First-principles data

When KMnCl3 (β, Pnma) is measured, the ordered moment is 3.78 μB (for Mn, spiral magnetic structure). Within r2SCAN+U, cubic perovskite potassium manganese chloride is found to have a largest on-site spin moment (sphere-integrated) of 4.45 μB.
Within r2SCAN+U+rVV10, Mn2VI6 (C2/m, #12) is found to have a distance between the nearest vanadium and iodine atoms of 2.87 Å and a distance between the nearest manganese and iodine atoms of 2.91 Å.
FePt9Al2 (P4/mmm) was studied in r2SCAN meta-GGA, where its rigidity modulus equals 96.4 GPa, its E-modulus equals 256 GPa, its Poisson ratio equals 0.33, its ρ_calc equals 17.6 g/cm3, its hydrostatic bulk modulus equals 249 GPa and its universal anisotropy factor AU equals 0.31.
Within r2SCAN meta-GGA, In4Sn (C2/m, #12) is found to have an imaginary dielectric function ε2 (interband only) at 3 eV of 5.0 and an imaginary dielectric function ε2 (interband only) at 5 eV of 1.0.
Y2PdPt (Pmc21, #26) was studied in r2SCAN meta-GGA, where its density of states at the Fermi energy including spin-orbit interaction equals 0.60 per eV per atom.
Within r2SCAN meta-GGA, LiYbPd2Sn4 (Amm2, #38) is found to have an unscreened Drude plasma energy of 4.31 eV, a lowest unscreened intraband plasma energy over electric-field directions of 4.10 eV, a lowest plasmon energy of 13.33 eV, a localised surface plasmon Q factor (−ε1/ε2) for 633 nm light of 0.02, a solar absorptance at zero transmittance of 40 % and a visible transmittance T_vis at a film thickness of 10 nm of 25 %.
Y4PtS3 (Cmmm, #65) was studied in r2SCAN meta-GGA, where its electron occupation of the 4d subshell per yttrium atom equals 2.1, its electron occupation of the 5d subshell per platinum atom equals 9.0, its band center ε_5d − EF of occupied Pt states equals -3.68 eV, its electron occupation of the 3p subshell per sulfur atom equals 4.7 and its band center ε_3p − EF of occupied S states equals -5.07 eV.
HfAuZn2 (Cmcm) was studied in r2SCAN meta-GGA, where its elastic stiffness constant C11 equals 208 GPa, its elastic stiffness constant C12 equals 115 GPa, its elastic stiffness constant C13 equals 123 GPa, its elastic stiffness constant C22 equals 231 GPa, its elastic stiffness constant C23 equals 91.8 GPa and its elastic stiffness constant C33 equals 160 GPa.
AlSnSe (R-3m, #166) was studied in r2SCAN+rVV10, where its selenium electric field gradient (Vzz) equals -20.9 ×10²¹ V/m² and its Se-site field-gradient asymmetry parameter equals 0.00.
CaCuGe (P-6m2) was studied in r2SCAN meta-GGA, where its average QTAIM charge of Ca equals 1.40 e, its average QTAIM charge of Cu equals -0.43 e and its average QTAIM charge of Ge equals -0.97 e.
TaH (Cccm) was studied in r2SCAN meta-GGA, where its imaginary dielectric function ε2 (interband only) at 3 eV equals 15 and its imaginary dielectric function ε2 (interband only) at 5 eV equals 13.
Within r2SCAN meta-GGA, RhPdPt4 (Fddd) is found to have a magnitude of the spin contribution to the rhodium magnetic moment in the presence of SOC of 0.74 μB, a magnitude of the spin contribution to the palladium magnetic moment in the presence of SOC of 0.22 μB, a magnitude of the spin contribution to the platinum magnetic moment in the presence of SOC of 0.24 μB and a total ms (with SOC) of 1.85 μB per formula unit.